In₂Li₂Te₃Se (C2)
functional: r²SCAN+rVV10
CBM effective mass: 0.26 mₑ